Calculated properties

PBE0-D3(BJ)//ωB97X-D3(BJ) run on gas-phase dissociative ionization e⁻ + AlF3(NHMe2) → AlF3⁺ + HNMe2 + 2 e⁻ (remark: not checked against measurements) finished: thermochemical threshold energy at 0 K = 15.89 eV
ωB97M-V without VV10//ωB97X-D3(BJ) run on gaseous NiH(acac), name: (acetylacetonato)hydridonickel finished: dipole moment = 3.74 D
PBE0-D3(BJ)//ωB97X-D3(BJ) run on gas-phase ion-pair formation e⁻ + GeEt2 → GeEt⁺ + C2H5⁻ + e⁻ (remark: not checked against measurements) finished: thermochemical threshold energy at 0 K = 9.67 eV
harmonic transition-state theory on optB88-vdW//rev-vdW-DF2 run on reaction between adsorbed Sc(CH₃CH(CH₂)CH₃)Br₂ and adsorbed atomic hydrogen giving adsorbed ScBr₂ and CH₃CH(CH₃)CH₃ on the (111) surface of Al₃Sc terminated by aluminum and scandium (remark: the same calculation in rev-vdW-DF2 missed its lab check on barriers; the saddle is only one stage's, and another may be higher; DFT didn't follow the whole path) finished: log10 of the forward rate constant in s⁻¹ (200 °C, per site at unit coverages) = 4.8, log10 of the forward rate constant in s⁻¹ (300 °C, per site at unit coverages) = 6.2, log10 of the forward rate constant in s⁻¹ (400 °C, per site at unit coverages) = 7.3, log10 of the backward rate constant in s⁻¹ (300 °C, per site at unit coverages) = 6.6
ωB97M-V/SMD//B3LYP-D4 run on first transition state encountered when liquid water cleaves the Ga-As bond of Ga(OH)₂(H₂O)-AsH₂ (a cluster representing GaAs), 3 further explicit waters, in pure water, hydrolysis; at this point: H transfer finished: Ga-As Wiberg bond order (bond to the leaving group) = 0.76, intrinsic atomic orbital charge on the central Ga = 1.15 e, intrinsic atomic orbital charge on the leaving As = 0.08 e
CCSD(T) with measured sublimation enthalpies run on the reaction Ru(MeCp)2(g) + 12 (CH3)2NNH2(g) → Ru(s) + 12 CH3NCH2(g) + 12 HCN(g) + 19 H2(g) finished: reaction enthalpy at 298 K = 14.46 eV
ωB97X-D3(BJ) run on gaseous Et2O⁺, doublet, cation of: diethyl ether finished: highest Hirshfeld spin population on one CH3 group = 0.02, lowest Hirshfeld spin population on one CH2 group = 0.17, highest Hirshfeld spin population on one CH2 group = 0.20, Hirshfeld spin population on the O atom = 0.61
CCSD(T)//ωB97X-D3(BJ) run on the gas-phase dissociative ionization e⁻ + SiH3(dmae) → SiH2(dmae)⁺ + H + 2 e⁻, dmae: 2-dimethylaminoethoxo (remark: not checked against measurements) finished: thermochemical threshold energy at 0 K = 8.19 eV
RPBE//r²SCAN+rVV10 run on bare Cu(111) surface, ethanol adsorbed, A = 0.88 nm² per cell (remark: not checked against measurements) finished: molecular adsorption energy (negative if bound) = 0.21 eV
DD-r²SCAN + one-dimensional multiphonon theory with HSE06 coupling run on diamond cubic Si (Fd3̄m), complex of Sn at a substitutional site and S at a substitutional site, total magnetic moment 1 μB for q = +1 and 0 μB for q = 0 (remark: from an extrapolated curve; other routes probably dominate; such values missed their lab check badly, and real capture can be far faster) finished: direct multiphonon capture cross-section at 300 K (electron capture at charge +1) = 1.8e-17 cm²
DLPNO-CCSD(T)/CBS//B3LYP-D4 plus ωB97M-V/SMD solvation with no outer waters run on the aqueous equilibrium [WOF5(OH)]²⁻ + HF ⇌ [WOF6]²⁻ + H2O (remark: not checked against measurements, and ωB97M-V/SMD's mean absolute error on binding constants is 8.1 log units) finished: log10 of the equilibrium constant at 25 °C = 6.8
optB88-vdW//r²SCAN+rVV10 run on amorphous Al₂O₃ film surface with an areal OH density of 7.2/nm², reaction O-H* + PCl3 → O-PCl2* + HCl, A = 1.11 nm² per cell (remark: r2SCAN+rVV10 missed its lab check on barriers; a lower path may exist; one patch of a glass that a learned potential made; other bonds change too; the slab has a lower form) finished: transition-state energy (relative to the separated reactants) = -0.04 eV
r²SCAN+rVV10 with HSE06 band edges run on ZnTe (F4̄3m), B-on-Te substitution, each chemical potential set to the energy per atom of the pure element (remark: not checked against measurements) finished: formation energy with Fermi level in mid gap = 4.58 eV, most stable charge with Fermi level in mid gap = -2 e
r²SCAN+rVV10 run on layered hexagonal (held flat) Al₀.₆₇Sc₀.₃₃N with O on 6.25% of anion sites and compensating vacancies on 2.08% of cation sites, stress-free, Al₃₁Sc₁₆N₄₅O₃ SQS supercell, one configuration finished: effective coordination number of O = 3.6, mean bond length of O = 1.984 Å
HSE06-D3(BJ)//r²SCAN+rVV10 run on hydroxylated monoclinic ZrO₂ (1̄11) surface with a bridging OH density of 4.5 nm⁻², reaction RuCpEt(CO)2 → Ru(C5H5)Et(CO)* + CO (RuCpEt(CO)2 = dicarbonyl(cyclopentadienyl)(ethyl)ruthenium), A = 1.33 nm² per cell (remark: r2SCAN+rVV10 missed its lab check on barriers) finished: activation barrier (from the adsorbed state) = 2.00 eV, transition-state energy (relative to the separated reactants) = 0.95 eV
rev-vdW-DF2 run on outward hopping of atomic N at the Mo(111) facet, nitrogen at 1.9 atoms per nm², moving from its lowest energy minimum at depths of 2.15 to 4.3 Å to its lowest at depths up to 2.15 Å finished: overall barrier (without zero-point energy) = 1.17 eV, zero-point correction to the barrier = -0.02 eV, rate prefactor (300 °C) = 6.6e+12 s⁻¹
rev-vdW-DF2 run on Al(C2H5)3Cl adsorbed on Al/Ni-terminated NiAl(110) finished: net Bader charge on the adsorbate = -0.79 e, work function change on adsorption (one adsorbate per 0.94 nm²) = -0.43 eV, highest harmonic wavenumber of the adsorbate = 2995 cm-1
r²SCAN+rVV10+SOC run on S on Se's site in free-standing monolayer 1T-ZrSe2 (remark: such values missed their lab check) finished: transition level above valence band (+2/0) = -0.88 eV, transition level below conduction band (+2/0) = 1.57 eV, transition level relative to the vacuum level (+2/0) = -6.72 eV
HSE06 on r²SCAN+rVV10 geometries run on m-phase ZrO₂ (P21/c) containing scandium at 3.12% and niobium at 3.12% of all cations, stress-free, Zr₃₀ScNbO₆₄ SQS supercell, one configuration (remark: not checked against measurements) finished: energy relative to the polar Pca21 phase = -62.5 meV per formula unit
B3LYP-D4/C-PCM run on first transition state in the aqueous cleavage of the Si-O bond of SiF3-OH by water, 3 further explicit waters, in pure water, associative path; at this point: Si-O forms finished: Si-O distance (bond to the leaving group) = 1.577 Å, magnitude of the imaginary frequency = 46 cm-1, Si-O distance (forming bond) = 3.016 Å, angle between the forming bond and the bond to the leaving group = 83 degrees
harmonic transition-state theory on RPBE//rev-vdW-DF2 run on cyclo[CCHCHCHCH](ads) → cyclo[CCCHCHCH](ads) + H(ads) over Si-terminated NbSi₂ (101̄2) (remark: the surface itself rearranges) finished: log10 of the forward rate constant in s⁻¹ (200 °C) = 3.6, log10 of the forward rate constant in s⁻¹ (300 °C) = 5.3, log10 of the forward rate constant in s⁻¹ (400 °C) = 6.6, log10 of the backward rate constant in s⁻¹ (300 °C, per site at unit coverages) = 2.2
RPBE on rescaled r²SCAN geometries run on IrSi (Pnma), N bound to the Si vacancy, N next to 4 Ir, host Ir displaced off the lattice sites, including the vacancy's formation, N taken from NH3 with release of H2, removed Si referred to the pure element (remark: not checked against measurements) finished: solution energy (without zero-point energy) = 5.23 eV, solution energy (with zero-point energy from r2SCAN) = 4.83 eV
ωB97M-V/SMD//B3LYP-D4 run on Ge–H bond cleavage by H2O in the Ge(SiH₃)₃–H cluster model of SiGe in aqueous solution, 3 additional explicit water molecules, pure water, direct pathway without an adduct (remark: this method missed its lab check) finished: electronic energy of the reactant complex relative to the separated reactants = -20.1 kJ/mol, electronic energy of the transition state relative to the separated reactants (Ge-O forms, Ge-H breaks and H transfer) = 163.3 kJ/mol, electronic energy of the product complex relative to the separated reactants = 10.9 kJ/mol
LC-ωPBE-D3(BJ)/SMD//B3LYP-D4 run on Si(OH)F₂-OSiH₃ + NH₂OH(aq) (Si–O cleavage, attack via the etchant's O, SiO₂ cluster model), 3 additional explicit water molecules, 1 M etchant, associative mechanism (remark: this method missed its lab check) finished: Gibbs energy of the reactant complex relative to the separated reactants (25 °C) = 7.9 kJ/mol, Gibbs energy of the first transition state relative to the separated reactants (Si-O forms, 25 °C) = 22.1 kJ/mol, Gibbs energy of the first intermediate relative to the separated reactants (adduct, 25 °C) = -3.5 kJ/mol, Gibbs energy of the second transition state relative to the separated reactants (Si-O forms, 25 °C) = 38.8 kJ/mol, Gibbs energy of the second intermediate relative to the separated reactants (adduct, 25 °C) = 24.5 kJ/mol, Gibbs energy of the third transition state relative to the separated reactants (3 H transfers, 25 °C) = 52.5 kJ/mol
r²SCAN on r²SCAN+rVV10 geometries run on am-HfO₂ with a surface OH concentration of 6.7 per nm², N atom (bonded to 2 C and Zr; accepting an H bond from O) of intact adsorbed Zr(NMe2)4, surface concentration Γ = 0.84 nm⁻² (remark: one small patch, and a learned potential made the glass; at best metastable, as a reacted form is lower; a bond of the surface opens) finished: Bader charge of N (ground state) = -1.31 e, Bader charge of N (with the core hole, counting its charge) = -1.21 e, adsorbate's gain of Bader electrons with the core hole (which overstates the charge transfer) = 0.13
r²SCAN+rVV10 run on hydrogenated a-SiC containing 42 atom % H (Si₄₀C₄₄H₆₀ supercell), reaction Si-H + HF → Si-F + H2 of one molecule with one Si-H bond, lowest value found among bonds of this type (remark: barely checked against measurements; the glass is a bond-switching model; probably about 0.2 eV too low, to judge by coupled cluster on molecules) finished: transition-state energy (relative to the free gas and the empty glass) = 0.76 eV
r2SCAN run on interstitial H in a-InGaZnO₄ at a reduced density of 5.24 g/cm³, -1 charge state, H–Zn and H–In bond lengths 1.79 and 1.86 Å, shortest H···O distance 2.60 Å (remark: a learned potential made the glass; this method's wavenumbers just missed their lab check) finished: highest harmonic wavenumber of H = 1457 cm-1, Bader charge of H = -0.46 e
ωB97X-D3(BJ) run on gas-phase insertion reaction of SiCl₂ with InCl₃ giving In(SiCl₃)Cl₂ finished: Hirshfeld charge on the In in the product = 0.52 e, Hirshfeld charge on the Si in the product = 0.22 e
r2SCAN run on an extra Cl atom in amorphous Ru50Ta50, in one cell, at the highest saddle of the easiest endless path, with nearby atoms Ru 2.32, Ta 2.39, Ru 2.49, Ru 2.50, Ta 2.60, Ta 2.61 Å away (remark: a learned potential made the glass; no mode is imaginary here, as the unstable one also moves the host) finished: vibrational frequency of Cl in the fixed host (lowest of three modes) = 116 cm⁻¹, vibrational frequency of Cl in the fixed host (middle of three modes) = 184 cm⁻¹, vibrational frequency of Cl in the fixed host (highest of three modes) = 369 cm⁻¹
HSE06 run on an O vacancy in amorphous In-Ga-Zn oxide (In:Ga:Zn = 4:1:1), Fermi level at the conduction band minimum, against ½O2 (remark: a learned potential made the glass; not checked against measurements) finished: standard deviation over sites of the formation energy (charge +2) = 0.58 eV
r2SCAN run on t-ZrO₂:Y (P42/nmc) with 6.25% Y on the cation sublattice and 1.56% charge-compensating V_O on the O sublattice, stress-free, Zr₃₀Y₂O₆₃ SQS supercell, one configuration (remark: the same calculation in r2SCAN+rVV10 missed its lab check) finished: energy relative to the polar Pca21 phase = 3.9 meV per formula unit
LAK + Boltzmann transport with a constant mean free path run on ScOsB2 (Pnma), r2SCAN structure, axes b < a < c (remark: the same calculation in r2SCAN missed its lab check) finished: ordinary weak-field Hall coefficient at 295 K (negative if electron-like) (field along a) = -13.2 ×10⁻¹⁰ m³/C, ordinary weak-field Hall coefficient at 295 K (negative if electron-like) (field along b) = 5.24 ×10⁻¹⁰ m³/C, ordinary weak-field Hall coefficient at 295 K (negative if electron-like) (field along c) = 3.22 ×10⁻¹⁰ m³/C, ordinary weak-field Hall coefficient at 295 K (negative if electron-like) (averaged over directions) = -1.58 ×10⁻¹⁰ m³/C